| crystal | symmetry | system | theory | result |
|---|---|---|---|---|
| cubic InPd<sub>3</sub> | Pm-3m | - | DFT-PBE | D(E) averaged from about 0.2 eV below to about 0.2 eV above E<sub>F</sub> 0.761 states/eV per atom; Fermi velocity averaged over the Fermi surface 3.703 10⁵ m/s |
| tetragonal NbTaHfC<sub>3</sub>(110) surface | I4mm | 4.5 Å thick | DFT-PBE | D(E) averaged from about 0.2 eV below to about 0.2 eV above E<sub>F</sub> 0.394 states/eV per atom |
| β-MoB | - | - | DFT-PBE | D(E) averaged from about 0.2 eV below to about 0.2 eV above E<sub>F</sub> 0.444 states/eV per atom; Fermi velocity averaged over the Fermi surface 5.858 10⁵ m/s |
| Al<sub>6</sub>In | - | (100) surface slab, ~14 Å slab cut parallel to {221} of the cubic parent structure, with Sn occupying the outermost Al sites | DFT-PBEsol | D(E) averaged from about 0.2 eV below to about 0.2 eV above E<sub>F</sub> 0.450 states/eV per atom |